We ran PBE0-D3(BJ)//ωB97X-D3(BJ) on the reactant complex of the gas-phase reaction MoO2Br2 + Si(OCH3)(OSiH3)3 → MoO2(OSi(OSiH3)3)Br + CH3Br (singlet; second reactant: a molecular model of a methoxy group; surface modeled: silica) (remark: not checked against measurements) and found that its enthalpy at 298 K relative to the separated reactants is -44.3 kJ/mol.

We ran r2SCAN-D4//ωB97X-D3(BJ) on the product complex of the gas-phase ligand exchange HfF4 + AlI3 → HfF3I + AlFI2 (singlet) (remark: not checked against measurements) and found that its enthalpy at 298 K relative to the separated reactants is -139.1 kJ/mol.

We ran ωB97M-V//ωB97X-D3(BJ) on the reactant complex of the gas-phase reaction MoOCl4 + Si(NH2)(OSiH3)3 → MoO(NHSi(OSiH3)3)Cl3 + HCl (singlet; second reactant: a molecular model of an amino group on oxide; surface modeled: silicon oxynitride) (remark: not checked against measurements) and found that its enthalpy at 298 K relative to the separated reactants is -82.9 kJ/mol.

When the reactant complex of the gas-phase abstraction Ir(EtCp)(cod) + OH → Ir(cyclo[CH2CH2CHCHCH2CHCHCH])(EtCp) + H2O (doublet; cod: 1,5-cyclooctadiene) is calculated with PBE0-D3(BJ)//ωB97X-D3(BJ) (remark: not checked against measurements), the enthalpy at 298 K relative to the separated reactants is -58.2 kJ/mol.

When the reactant complex of the gas-phase ligand exchange IrCl(CO)3 + Al(CH3)3 → Ir(CH3)(CO)3 + Al(CH3)2Cl (singlet) is calculated with PW6B95-D3(BJ)//ωB97X-D3(BJ) (remark: not checked against measurements), the enthalpy at 298 K relative to the separated reactants is -56.0 kJ/mol.

We ran PBE0-D3(BJ)//ωB97X-D3(BJ) on the reactant complex of the gas-phase oxidative addition Ir(Me-amd)(CO) + HCl → IrH(Me-amd)Cl(CO) (singlet; Me-amd: N,N'-dimethylacetamidinate) (remark: not checked against measurements) and found that its enthalpy at 298 K relative to the separated reactants is -88.6 kJ/mol.

When the pre-reaction complex of the gas-phase insertion NbI5 + SiCl2 → Nb(SiCl2I)I4 (spin multiplicity 1) is calculated with PW6B95-D3(BJ)//ωB97X-D3(BJ) (remark: not checked against measurements), the enthalpy at 298 K relative to the separated reactants is -64.8 kJ/mol.

When the encounter complex for gas-phase conversion of MoO2Br2 and Al(CH3)2Cl into MoO2BrCl and Al(CH3)2Br by ligand exchange (spin multiplicity 1) is calculated with PBE0-D3(BJ)//ωB97X-D3(BJ) (remark: not checked against measurements), the enthalpy at 298 K relative to the separated reactants is -76.5 kJ/mol.

When the product complex of the gas-phase silylation Ni(CH2CHCH2)Cp + SiH2Cl2 → Ni(SiHCl2)Cp + CH3CHCH2 (spin multiplicity 1) is calculated with PW6B95-D3(BJ)//ωB97X-D3(BJ) (remark: not checked against measurements), the enthalpy at 298 K relative to the separated reactants is -86.3 kJ/mol.

We ran PBE0-D3(BJ)//ωB97X-D3(BJ) on an intermediate of the gas-phase ligand exchange RuCp2 + AlH3 → RuHCp + AlH2Cp (singlet state, old and new bonds both present) (remark: not checked against measurements) and found that its enthalpy at 298 K relative to the separated reactants is -40.5 kJ/mol.

When the reactant complex of the gas-phase oxidative addition Rh(Me-amd)(CO) + H2O → RhH(Me-amd)(OH)(CO) (singlet; Me-amd: N,N'-dimethylacetamidinate) is calculated with PBE0-D3(BJ)//ωB97X-D3(BJ) (remark: not checked against measurements), the enthalpy at 298 K relative to the separated reactants is -79.8 kJ/mol.

When the post-reaction complex of the ligand exchange Ga(CH3)3 + AlCl3 → Ga(CH3)2Cl + Al(CH3)Cl2 in the gas phase (spin multiplicity 1) is calculated with ωB97M-V//ωB97X-D3(BJ) (remark: not checked against measurements), the enthalpy at 298 K relative to the separated reactants is -138.8 kJ/mol.

When an intermediate of the gas-phase ligand exchange Ni(acac)2 + BH3 → NiH(acac) + BH2OC(CH3)(CHC(CH3)(O)) (triplet, with both the old and the new bonds; acac: acetylacetonate) is calculated with PBE0-D3(BJ)//ωB97X-D3(BJ) (remark: not checked against measurements; a ground state's spin is unsure), the enthalpy at 298 K relative to the separated reactants is -105.4 kJ/mol.

When the reactant complex of the gas-phase protolysis TaCl5 + (CH3)2NNH2 → Ta(CH3N(CH3)NH)Cl4 + HCl (singlet) is calculated with ωB97M-V//ωB97X-D3(BJ) (remark: not checked against measurements), the enthalpy at 298 K relative to the separated reactants is -115.9 kJ/mol.

When an intermediate in the gas-phase formation of TiBr3Cl and Al(CH3)2Br from TiBr4 and Al(CH3)2Cl via ligand exchange (singlet state, old and new bonds both present) is calculated with PBE0-D3(BJ)//ωB97X-D3(BJ) (remark: not checked against measurements), the enthalpy at 298 K relative to the separated reactants is -50.5 kJ/mol.

We ran ωB97M-V//ωB97X-D3(BJ) on the reactant complex of the gas-phase reaction MoO2Br2 + Si(OCH3)(OSiH3)3 → MoO(OSi(OSiH3)3)(CH3O)Br2 (singlet; second reactant: a molecular model of a methoxy group; surface modeled: silica) (remark: not checked against measurements) and found that its enthalpy at 298 K relative to the separated reactants is -49.4 kJ/mol.

When an intermediate of the gas-phase ligand exchange Al(CH3CH(CH3)O)(CH3)2 + AlCl3 → Al(CH3)2Cl + Al(CH3CH(CH3)O)Cl2 (singlet state, old and new bonds both present) is calculated with r2SCAN-D4//ωB97X-D3(BJ) (remark: not checked against measurements), the enthalpy at 298 K relative to the separated reactants is -226.2 kJ/mol.

When the post-reaction complex of the ligand exchange WCl6 + AlI3 → WCl5I + AlClI2 in the gas phase (spin multiplicity 1) is calculated with PBE0-D3(BJ)//ωB97X-D3(BJ) (remark: not checked against measurements), the enthalpy at 298 K relative to the separated reactants is -60.6 kJ/mol.

When an intermediate in the gas-phase formation of AlH(CH3)2 and BH2Cl from Al(CH3)2Cl and BH3 via ligand exchange (singlet state, old and new bonds both present) is calculated with PW6B95-D3(BJ)//ωB97X-D3(BJ) (remark: not checked against measurements), the enthalpy at 298 K relative to the separated reactants is -90.7 kJ/mol.

We ran r2SCAN-D4//ωB97X-D3(BJ) on the reactant complex of the gas-phase reaction Zr(N(CH3)2)4 + Si(OH)(NH2)3 → Zr(OSi(NH2)3)(N(CH3)2)3 + HN(CH3)2 (singlet; second reactant: a molecular model of a silanol on nitride; surface modeled: silicon nitride) (remark: not checked against measurements) and found that its enthalpy at 298 K relative to the separated reactants is -63.7 kJ/mol.

We ran r2SCAN-D4//ωB97X-D3(BJ) on the product complex of the gas-phase reaction HfCp2Cl2 + Si(OH)(NH2)3 → Hf(OSi(NH2)3)CpCl2 + CpH (singlet; second reactant: a molecular model of a silanol on nitride; surface modeled: silicon nitride) (remark: not checked against measurements) and found that its enthalpy at 298 K relative to the separated reactants is -55.1 kJ/mol.

We ran ωB97M-V//ωB97X-D3(BJ) on the product complex of the gas-phase protolysis Cu(hfac)(vtms) + HCl → Cu(vtms)Cl + Hhfac (singlet; Hhfac: hexafluoroacetylacetone (enol), hfac: hexafluoroacetylacetonate, vtms: vinyltrimethylsilane, SiC5H12) (remark: not checked against measurements) and found that its enthalpy at 298 K relative to the separated reactants is -23.8 kJ/mol.

When the product complex of the gas-phase reaction CH3CH2SH + Si(OCH3)(OSiH3)3 → Si(OH)(OSiH3)3 + CH3CH2SCH3 (singlet; second reactant: a molecular model of a methoxy group; surface modeled: silica) is calculated with PW6B95-D3(BJ)//ωB97X-D3(BJ) (remark: not checked against measurements), the enthalpy at 298 K relative to the separated reactants is -78.0 kJ/mol.

When the pre-reactive complex for HN(CH3)2 + cyclo-(OSiH2OSiH2OSiH2) → CH3N(CH3)SiH2OSiH2OSiH2OH (gas phase) (singlet; second reactant: a molecular model of a siloxane ring of three Si; surface modeled: silica) is calculated with ωB97M-V//ωB97X-D3(BJ) (remark: not checked against measurements), the enthalpy at 298 K relative to the separated reactants is -33.3 kJ/mol.

When the reactant complex of the gas-phase reaction Al(CH3CH(CH3)O)(CH3)2 + SiH(OSiH3)3 → AlH(CH3CH(CH3)O)(CH3) + Si(CH3)(OSiH3)3 (singlet; second reactant: a molecular model of a hydride; surface modeled: silica) is calculated with PBE0-D3(BJ)//ωB97X-D3(BJ) (remark: not checked against measurements), the enthalpy at 298 K relative to the separated reactants is -98.5 kJ/mol.

When an intermediate in the gas-phase formation of Rh(CH2CHCH2)2Cl and Al(CH2CHCH2)Cl2 from Rh(CH2CHCH2)3 and AlCl3 via ligand exchange (singlet state, old and new bonds both present) is calculated with ωB97M-V//ωB97X-D3(BJ) (remark: not checked against measurements), the enthalpy at 298 K relative to the separated reactants is -102.3 kJ/mol.

We ran r2SCAN-D4//ωB97X-D3(BJ) on the pre-reaction complex of the gas-phase oxidative addition Ru(CH2CHCHCH2)(CO)2 + HI → RuH(CH2CHCHCH2)I(CO)2 (spin multiplicity 1) (remark: not checked against measurements) and found that its enthalpy at 298 K relative to the separated reactants is -61.1 kJ/mol.

We ran PBE0-D3(BJ)//ωB97X-D3(BJ) on the reactant complex of the gas-phase abstraction MoOF4 + CH3 → MoOF3 + CH3F (doublet) (remark: not checked against measurements) and found that its enthalpy at 298 K relative to the separated reactants is -20.9 kJ/mol.

When the pre-reaction complex of the gas-phase oxidative addition Ru(CO)3 + N2H4 → Ru(NH2)2(CO)3 (spin multiplicity 1) is calculated with PBE0-D3(BJ)//ωB97X-D3(BJ) (remark: not checked against measurements), the enthalpy at 298 K relative to the separated reactants is -148.4 kJ/mol.

When the reactant complex of the gas-phase insertion TiCpCl3 + SiCl2 → Ti(SiCl3)CpCl2 (spin multiplicity 1) is calculated with PW6B95-D3(BJ)//ωB97X-D3(BJ) (remark: not checked against measurements), the enthalpy at 298 K relative to the separated reactants is -33.0 kJ/mol.

We ran PBE0-D3(BJ)//ωB97X-D3(BJ) on the product complex of the gas-phase silylation Cu(Me-amd) + SiH4 → Cu(SiH3) + HMe-amd (singlet; HMe-amd: N,N'-dimethylacetamidine, Me-amd: N,N'-dimethylacetamidinate) (remark: not checked against measurements) and found that its enthalpy at 298 K relative to the separated reactants is -165.5 kJ/mol.

We ran PBE0-D3(BJ)//ωB97X-D3(BJ) on the product complex of the gas-phase reaction Si(CH3)2(N(CH3)2)2 + HOSiH2OSiH2OH → Si(CH3)2(N(CH3)2)(OSiH2OSiH2OH) + HN(CH3)2 (singlet; second reactant: a molecular model of a pair of neighbouring silanols; surface modeled: silica) (remark: not checked against measurements) and found that its enthalpy at 298 K relative to the separated reactants is -134.7 kJ/mol.